Crystal, Symmetry, System, Functional, Result
ZrPS, No. 12, "Te_S center, 1 of 10 replaced", r²SCAN, "lattice parameter a 6.109 Å; cell length b 12.51 Å; c-axis length 3.588 Å; doped-site bond distance d_avg, averaged over the 4 nearest neighbours 2.811 Å; change in cell volume per atom 1.994 %"
La3AgSiSe7, No. 173, "Sb_Se center (site 1 of 3), 1 of 28 replaced", PBEsol, net spin magnetization integrated over the cell 1 μ_B; maximum local spin moment 0.204 μ_B
SrMg6Ga2, No. 123, -, MN12-L, electronic DOS in a window of about ±0.4 eV centered on the Fermi energy 0.504 states/eV per atom
L12 AgCu3, Pm-3m, "(111) surface, 8.6 Å film", TM, WF 4.78 eV
Hf2ZrTiN2, No. 38, "(010) surface, film thickness 15.0 Å", PBEsol, calculated energy gap 0.00 eV
HfRhAl, No. 62, "Zn_Al center, 1 of 8 replaced", PET-MAD-S 1.6 (machine-learned potential), ΔE_sub 0.70 eV
Mg14GaSn, No. 123, "neutral O_i center, calculated in a cell of 32 atoms", HSE06, electronic DOS in a window of about ±0.4 eV centered on the Fermi energy 0.339 states/eV per atom
LaYNi2Ge4, C2, -, r²SCAN, electronic DOS in a window of about ±0.4 eV centered on the Fermi energy 0.395 states/eV per atom
orthorhombic copper germanium selenide, -, "Bi_Se center (next to 3 Cu and 1 Ge), 1 of 15 replaced", r²SCAN, "lattice parameter a 4.012 Å; cell length b 11.84 Å; c-axis length 5.569 Å; doped-site bond distance d_avg, averaged over the 4 nearest neighbours 2.620 Å; change in cell volume per atom 2.194 %"
Ni2Cu4Al, No. 160, "(11-20) surface, film thickness 5.1 Å", r²SCAN, average nearest-neighbor distance ⟨dNN⟩ 2.395 Å; vertical distance between the film's topmost and bottommost nuclei 4.301 Å; shortest interatomic distance 2.322 Å
Ag3Sn4, No. 12, "(001) surface, film thickness 5.5 Å", PBEsol, specific surface energy 0.62 J m⁻²
MgCdZn2Se4, No. 8, -, HSE06, shortest interatomic distance 2.466 Å